Simulation summary

Compound  Space group  Theory  Hill shear modulus [GPa]  Young's modulus (Voigt–Reuss–Hill average) [GPa]  Elastic constant C11 [GPa]  Elastic constant C12 [GPa]  Elastic constant C13 [GPa]  Elastic constant C33 [GPa]
C1 Cd1 Si1 Te1  P3m1  MACE-MPA-0 (machine-learned potential)  12.41  34.43  62.49  47.45  32.53  113.2